Crystal & Space group & Case & Method & Remark & Maximum zone-center phonon frequency (no LO-TO splitting) [cm^-1] \\
\hline
Mo2 Nb1 W1 & P2/m & - & PET-OMat-S (machine-learned potential) & without LO-TO splitting & 253 \\
tetragonal Pt$_2$Si & - & +1.6% biaxial strain parallel to (110) & PBE & without LO-TO splitting & 301 \\
ordered GaTe$_{0.75}$S$_{0.25}$ & P3m1 & -3% biaxial strain in (0001), no Poisson relaxation & PBE+D3(BJ) & without LO-TO splitting & 303 \\
ordered Mg$_{0.2}$Hg$_{0.2}$Zn$_{0.6}$S & R3m & - & SevenNet-l3i5+D3(BJ) (machine-learned potential) & without LO-TO splitting & 381 \\